Calculated properties

Task: estimate the PET-OMAD-S (machine-learned potential) result for tetragonal TiRu2Al(110) (space group P4/mmm) (4.3 Å thin film).
Answer: surface energy 2.47 J/m²

Task: estimate the PBE result for hexagonal titanium dioxide(10-11) (space group P6_222) (7.8 Å thin film) (remark: doubtful: it includes the strain energy of another functional's geometry).
Answer: surface energy 0.32 J/m²
In experiments on TiO2 (rutile, P42/mnm), the mean surface energy is 2.2 J/m² (surface enthalpy).

Q: What does revPBE give for orthorhombic hafnium titanate(010) (space group P2_12_12) (10.2 Å thin film) (remark: doubtful: it includes the strain energy of another functional's geometry)?
A: The surface energy is 0.95 J/m².

Q: What does PBEsol give for γ-TiCu(001) (space group P4/nmm) (11.9 Å thin film) (remark: doubtful: it includes the strain energy of another functional's geometry)?
A: The surface energy is 2.73 J/m².

Task: estimate the RPBE result for cubic LaAu(110) (space group Pm-3m) (10.5 Å thin film) (remark: doubtful: it includes the strain energy of another functional's geometry).
Answer: surface energy 0.52 J/m²

Q: What does PBEsol give for the (110) surface of V2CN (space group P4/mmm) (8.3 Å film) (remark: doubtful: it includes the strain energy of another functional's geometry)?
A: The surface energy is 1.50 J/m².

Task: estimate the PET-MAD-S 1.6 (machine-learned potential) result for orthorhombic Mg3SSeTe(100) (space group Imm2) (4.3 Å thin film) (remark: doubtful: the cells may differ in a second way, such as a distortion that only some of them made, so their differences needn't come from the stated change).
Answer: surface energy 0.41 J/m²

Q: What does PBE give for orthorhombic HfZrSi4(100) (space group Pmma) (7.3 Å thin film)?
A: The surface energy is 1.50 J/m².

Q: What does PET-MAD-S 1.6 (machine-learned potential) give for the (110) surface of GaTaO4 (space group I41/amd) (9.1 Å film)?
A: The surface energy is 1.21 J/m².

Q: What does PBE give for chalcopyrite copper indium sulfide(110) (7.9 Å thin film)?
A: The surface energy is 0.39 J/m².

Q: What does MACE-MPA-0 (machine-learned potential) give for orthorhombic cobalt monophosphide(001) (10.9 Å thin film)?
A: The surface energy is 1.64 J/m².

Task: estimate the SevenNet-0 (machine-learned potential) result for rutile-type ruthenium(IV) oxide(100) (4.5 Å thin film).
Answer: surface energy 1.30 J/m²

Task: estimate the r2SCAN result for trigonal CdZnSSe(11-20) (space group P3m1) (8.2 Å thin film) (remark: doubtful: it includes the strain energy of another functional's geometry).
Answer: surface energy 0.26 J/m²

Task: estimate the PBEsol result for rhombohedral SnSi4C3Ge2(11-20) (space group R3m) (5.3 Å thin film) (remark: doubtful: it includes the strain energy of another functional's geometry).
Answer: surface energy 0.91 J/m²

Q: What does PBE give for the (10-10) surface of ZrSiC2 (space group P63mc) (14.3 Å film) (remark: doubtful: it includes the strain energy of another functional's geometry)?
A: The surface energy is 0.87 J/m².

Task: estimate the PBEsol result for the (11-20) surface of Cu2InScO4 (space group P-3m1) (6.5 Å film).
Answer: surface energy 0.96 J/m²

Task: estimate the PET-OMAD-S (machine-learned potential) result for trigonal TaNbC(11-20) (space group P3m1) (6.2 Å thin film).
Answer: surface energy 3.38 J/m²

Q: What does PBE give for the (100) surface of ZrO2 (space group Pca21) (7.9 Å film) (remark: doubtful: it includes the strain energy of another functional's geometry)?
A: The surface energy is 1.18 J/m².
As measured, ZrO2 (monoclinic, P21/c) has a mean surface energy of 1.9 J/m² (surface enthalpy, derived from experimental data).

Q: What does RPBE give for the (100) surface of Nb2C (space group Pnma) (21.7 Å film) (remark: doubtful: it includes the strain energy of another functional's geometry)?
A: The surface energy is 2.85 J/m².

Q: What does PET-OMAD-S (machine-learned potential) give for cubic PtIn2(110) (space group Fm-3m) (6.8 Å thin film)?
A: The surface energy is 0.95 J/m².

Task: estimate the PBE result for trigonal Si3CGe2(11-20) (space group P3m1) (5.5 Å thin film) (remark: doubtful: it includes the strain energy of another functional's geometry).
Answer: surface energy 0.64 J/m²

Q: What does PBEsol give for tetragonal Sc2YN3(110) (space group I4/mmm) (9.3 Å thin film)?
A: The surface energy is 1.10 J/m².

Task: estimate the PBEsol result for the (11-20) surface of PdTeSe (space group P3m1) (7.9 Å film).
Answer: surface energy 0.83 J/m²

Q: What does r2SCAN give for orthorhombic AuCuSn8(010) (space group C222) (11.6 Å thin film) (remark: doubtful: it includes the strain energy of another functional's geometry)?
A: The surface energy is 0.38 J/m².

Q: What does PBEsol give for tetragonal TiCo2Al(110) (space group P4/mmm) (6.2 Å thin film)?
A: The surface energy is 2.11 J/m².

Q: What does SevenNet-l3i5 (machine-learned potential) give for orthorhombic TiCoSi(100) (space group Pnma) (6.1 Å thin film)?
A: The surface energy is 2.25 J/m².

Q: What does PBEsol give for rhombohedral bismuth(0001) (space group R-3m) (15.5 Å thin film)?
A: The surface energy is 0.29 J/m².
As measured, Bi (phase not stated) has a mean surface energy of 0.521 J/m² (512 K, in vacuum or argon).

Q: What does PET-OMAD-S (machine-learned potential) give for the (010) surface of Ga2AlAs3 (space group Imm2) (6.1 Å film)?
A: The surface energy is 0.65 J/m².

Q: What does LDA give for D03-ordered triiron aluminide(110) (6.0 Å thin film) (remark: doubtful: it includes the strain energy of another functional's geometry)?
A: The surface energy is 2.90 J/m².

Task: estimate the PET-MAD-S 1.6 (machine-learned potential) result for tetragonal Zr2N(001) (space group P4_2/mnm) (4.9 Å thin film).
Answer: surface energy 2.39 J/m²

Task: estimate the rigid-ion Morse (force field) result for the (001) face of moganite (silica) (space group C2/c) (13.7 Å thin film) (remark: doubtful).
Answer: surface energy 2.38 J/m²
In the lab, SiO2 (amorphous) shows a mean surface energy of 0.26 J/m² (296 K, total surface energy, anhydrous, heat of solution).

Q: What does PET-OMat-S (machine-learned potential) give for tetragonal MgHf2N3I(110) (space group P4/mmm) (11.2 Å thin film)?
A: The surface energy is 0.48 J/m².